- Ni substituting for Al at the coincidence interface of RuAl(110) with O-terminated α-quartz SiO2(0001), substituting on the most compressed Al site, one solute atom per 1.26 nm², matched at 10:6 surface cells, rotated by 0°, SiO2 strained by 1.1% and -1%: r²SCAN (remark: not checked against measurements; an idealized interface, with no sites tried inside the SiO2; the partner has distorted; the host has moments that may be an artifact; the interface was relaxed in a higher electronic state) solute segregation energy, referenced to a substitutional site in bulk RuAl (negative values favour segregation) 0.42 eV
- Ti substituting for Al at the Σ7 (321)[-111] symmetric tilt grain boundary in CsCl-type RuAl, substituting for Al 2.3 Å from the boundary plane, one solute atom per 1.00 nm²: r²SCAN (remark: not checked against measurements) solute segregation energy, referenced to a substitutional site in bulk RuAl (negative values favour segregation) 0.15 eV